HSE06+D3(BJ)//r²SCAN+rVV10 predicts that Fe_4 cluster supported on a WSe2 monolayer (unreacted with the surface) (remark: the same calculation in r2SCAN+rVV10 missed its lab check; the flat form isn't level) has an energy of the heaped or upright form less the flat-lying form of -0.30 eV.

r²SCAN+rVV10 gives Ir6 cluster adsorbed on graphene (unreacted with the surface) (remark: this method missed its lab check) an energy of the heaped or upright form less the flat-lying form of -1.04 eV.

GGA-PBEsol predicts that Mo_4 cluster on α-cristobalite SiO2(101) with 4.9 single silanols per nm² (unreacted with the surface) (remark: the same calculation in r2SCAN+rVV10 missed its lab check; may include a change of the surface itself; rests on an intact structure that is metastable against reacting with the surface; the flat form isn't level) has an energy of the heaped or upright form less the flat-lying form of 0.61 eV.

HSE06+D3(BJ)//r²SCAN+rVV10 gives Al_2/α-Al2O3(0001) (clean surface) (unreacted with the surface) (remark: the same calculation in r2SCAN+rVV10 missed its lab check) an energy of the heaped or upright form less the flat-lying form of -0.22 eV.

GGA-PBEsol predicts that a 4-atom Pd cluster on bare β-Mo2N(001) (unreacted with the surface) (remark: the same calculation in r2SCAN+rVV10 missed its lab check) has an energy of the heaped or upright form less the flat-lying form of 2.10 eV.

GGA-PBEsol predicts that 4-atom Al cluster on the W(110) surface (unreacted with the surface) (remark: the same calculation in r2SCAN+rVV10 missed its lab check) has an energy of the heaped or upright form less the flat-lying form of 1.56 eV.

GGA-PBEsol predicts that Pd_3 on clean monoclinic HfO2(-111) (unreacted with the surface) (remark: the same calculation in r2SCAN+rVV10 missed its lab check) has an energy of the heaped or upright form less the flat-lying form of 0.14 eV.

r²SCAN+rVV10 predicts that Ta_2 cluster supported on a WS2 monolayer (unreacted with the surface) (remark: this method missed its lab check; a much lower form may have been missed; rests on an intact structure that is metastable against reacting with the surface; the heaped form may be barely stable, or a saddle) has an energy of the heaped or upright form less the flat-lying form of 1.36 eV.

r²SCAN+rVV10 predicts that W_2 cluster supported on a MoSe2 monolayer (unreacted with the surface) (remark: this method missed its lab check; rests on an intact structure that is metastable against reacting with the surface) has an energy of the heaped or upright form less the flat-lying form of 0.07 eV.

GGA-PBEsol predicts that Ir_2 adsorbed on O-for-N substituted TiN(111) (the next N layer fully replaced by O) (unreacted with the surface) (remark: the same calculation in r2SCAN+rVV10 missed its lab check; rests on an intact structure that is metastable against reacting with the surface; an idealized termination) has an energy of the heaped or upright form less the flat-lying form of 0.58 eV.

r²SCAN+rVV10 predicts that Ta_2 cluster supported on a MoS2 monolayer (unreacted with the surface) (remark: this method missed its lab check; a much lower form may have been missed; rests on an intact structure that is metastable against reacting with the surface; the heaped form may be barely stable, or a saddle) has an energy of the heaped or upright form less the flat-lying form of 1.35 eV.

RPBE predicts that a 6-atom Ag cluster on Ti(0001) (unreacted with the surface) (remark: the same calculation in r2SCAN+rVV10 missed its lab check; a larger cell may hold a lower, longer shape; the slab's magnetism may be an artefact) has an energy of the heaped or upright form less the flat-lying form of 0.98 eV.

rev-vdW-DF2 gives Al_4 cluster on the bare buckled-dimer Ge(100) surface in its p(2×2) cell (unreacted with the surface) (remark: the same calculation in r2SCAN+rVV10 missed its lab check; an atom lies within the surface) an energy of the heaped or upright form less the flat-lying form of 0.79 eV.

r²SCAN+rVV10 gives a 4-atom Pd cluster on Co(0001) (unreacted with the surface) (remark: this method missed its lab check) an energy of the heaped or upright form less the flat-lying form of 1.49 eV.

rev-vdW-DF2 gives Al_3 adsorbed on a 2D h-BN monolayer (unreacted with the surface) (remark: the same calculation in r2SCAN+rVV10 missed its lab check) an energy of the heaped or upright form less the flat-lying form of -0.05 eV.

HSE06+D3(BJ)//r²SCAN+rVV10 predicts that a 6-atom Cu cluster on bare bixbyite In2O3(111) (unreacted with the surface) (remark: the same calculation in r2SCAN+rVV10 missed its lab check) has an energy of the heaped or upright form less the flat-lying form of -0.08 eV.

r²SCAN+rVV10 predicts that Ta2 cluster adsorbed on clean GaN(10-10) (unreacted with the surface) (remark: this method missed its lab check; rests on an intact structure that is metastable against reacting with the surface) has an energy of the heaped or upright form less the flat-lying form of 2.92 eV.

r²SCAN+rVV10 gives Ir_6 cluster on β-Si3N4(10-10) with 4.5 NH2 and 4.5 NH groups per nm² (unreacted with the surface) (remark: this method missed its lab check; may include a change of the surface itself; an atom lies within the surface; the program warned about an electronic state; the flat form isn't level) an energy of the heaped or upright form less the flat-lying form of -0.39 eV.

RPBE predicts that 5-atom Ir cluster on the Ru(0001) surface (unreacted with the surface) (remark: the same calculation in r2SCAN+rVV10 missed its lab check; a larger cell may hold a lower, longer shape) has an energy of the heaped or upright form less the flat-lying form of 1.05 eV.

GGA-PBEsol gives 4-atom Cu cluster on the Mo(110) surface (unreacted with the surface) (remark: the same calculation in r2SCAN+rVV10 missed its lab check) an energy of the heaped or upright form less the flat-lying form of 1.30 eV.

rev-vdW-DF2 gives Al_5 cluster on the bare buckled-dimer Si(100) surface in its p(2×2) cell (unreacted with the surface) (remark: the same calculation in r2SCAN+rVV10 missed its lab check; the flat form isn't level) an energy of the heaped or upright form less the flat-lying form of 1.78 eV.

r²SCAN+rVV10 predicts that Mo6 cluster adsorbed on clean MgO(100) (unreacted with the surface) (remark: this method missed its lab check; the program warned about an electronic state; the flat form isn't level) has an energy of the heaped or upright form less the flat-lying form of -1.35 eV.

HSE06+D3(BJ)//r²SCAN+rVV10 predicts that a 2-atom Ir nanocluster on a single-layer 1T-PtSe2 nanosheet (unreacted with the surface) (remark: the same calculation in r2SCAN+rVV10 missed its lab check; rests on an intact structure that is metastable against reacting with the surface; the flat form isn't level) has an energy of the heaped or upright form less the flat-lying form of 0.32 eV.

r²SCAN+rVV10 gives a 4-atom Au cluster on bare cubic TaN(100), distorted (unreacted with the surface) (remark: this method missed its lab check; the thin slab's layers came apart, and that gain counts as binding; a larger cell may hold a lower, longer shape; the slab's magnetism may be an artefact; a soft, vacancy-free slab, unlike the real crystal) an energy of the heaped or upright form less the flat-lying form of 0.25 eV.

r²SCAN+rVV10 predicts that W_5 adsorbed on pristine CoSi2(111) with an outermost Si-Co-Si trilayer (unreacted with the surface) (remark: this method missed its lab check; rests on an intact structure that is metastable against reacting with the surface) has an energy of the heaped or upright form less the flat-lying form of -0.59 eV.

GGA-PBEsol gives Al6 cluster adsorbed on clean ZrN(100) (unreacted with the surface) (remark: the same calculation in r2SCAN+rVV10 missed its lab check) an energy of the heaped or upright form less the flat-lying form of 0.61 eV.

GGA-PBEsol predicts that a 4-atom Al cluster on 4H-SiC(0001), with one H on each top Si atom (unreacted with the surface) (remark: the same calculation in r2SCAN+rVV10 missed its lab check; a larger cell may hold a lower, longer shape) has an energy of the heaped or upright form less the flat-lying form of 0.41 eV.

RPBE gives 5-atom W cluster on the Rh(111) surface (unreacted with the surface) (remark: the same calculation in r2SCAN+rVV10 missed its lab check; rests on an intact structure that is metastable against reacting with the surface) an energy of the heaped or upright form less the flat-lying form of 0.59 eV.

GGA-PBEsol predicts that a 6-atom Ag cluster on bare GaAs(110) (unreacted with the surface) (remark: the same calculation in r2SCAN+rVV10 missed its lab check; a larger cell may hold a lower, longer shape; the flat form isn't level) has an energy of the heaped or upright form less the flat-lying form of 0.34 eV.

r²SCAN+rVV10 predicts that a 5-atom Mo cluster on Al(111) (unreacted with the surface) (remark: this method missed its lab check; rests on an intact structure that is metastable against reacting with the surface) has an energy of the heaped or upright form less the flat-lying form of 0.11 eV.

RPBE predicts that a 6-atom In cluster on the bare (001) surface of tetragonal, β-Mo2N-type W2N (unreacted with the surface) (remark: the same calculation in r2SCAN+rVV10 missed its lab check; a larger cell may hold a lower, longer shape; the surface is metastable, as it has a lower form) has an energy of the heaped or upright form less the flat-lying form of 0.29 eV.

rev-vdW-DF2 predicts that a 3-atom Mo cluster on monolayer 1T-SnS2 (unreacted with the surface) (remark: the same calculation in r2SCAN+rVV10 missed its lab check; a much lower form may have been missed; rests on an intact structure that is metastable against reacting with the surface; the flat form isn't level) has an energy of the heaped or upright form less the flat-lying form of 1.56 eV.